{"formula": "methylated amorphous SiO2 (a model of SiOCH), with 2.8 Si-CH3 and 1.4 OH per nm², carrying the product of O-H* + Ru(acac)2(CO)2 → O-Ru(acac)(CO)2* + Hacac", "case": "reaction Ru(acac)(CO)2* + H2 → RuH(CO)2* + Hacac, 1.45 nm² cell", "xc": "r2SCAN+rVV10", "remark": "one patch of a glass that a learned potential made; the slab may have a lower form", "ZPE correction to the transition-state energy, relative to the separated reactants [eV]": 0.11}
{"formula": "amorphous Si3N4 film surface with NH2 and NH site densities of 4.3 and 4.3 nm⁻², respectively", "case": "reaction N-H* + Mn(EtCp)2 → N-Mn(EtCp)* + EtCpH (Mn(EtCp)2 = bis(ethylcyclopentadienyl)manganese), 1.16 nm² cell", "xc": "r2SCAN+rVV10", "remark": "one patch of a glass that a learned potential made; the slab has a lower form", "ZPE correction to the transition-state energy, relative to the separated reactants [eV]": -0.09}
{"formula": "amorphous Ta2O5 with 4.7 OH per nm², carrying the product of O-H* + Ru(acac)2(CO)2 → O-Ru(acac)(CO)2* + Hacac", "case": "reaction Ru(acac)(CO)2* + H2 → RuH(CO)2* + Hacac, 1.27 nm² cell", "xc": "r2SCAN+rVV10", "remark": "one patch of a glass that a learned potential made; the precursor's own reaction is doubtful; the reference surface relaxed to a lower form; the slab has a lower form", "ZPE correction to the transition-state energy, relative to the separated reactants [eV]": 0.08}
{"formula": "hydroxylated monoclinic ZrO2(-111), with 4.5 bridging OH per nm², carrying the product of O-H* + Mo(NtBu)2(NMe2)2 → O-Mo(NtBu)2(NMe2)* + HNMe2", "case": "reaction Mo(NtBu)2(NMe2)* + H2 → MoH(NtBu)2* + HNMe2, 1.33 nm² cell", "xc": "r2SCAN+rVV10", "ZPE correction to the transition-state energy, relative to the separated reactants [eV]": 0.14}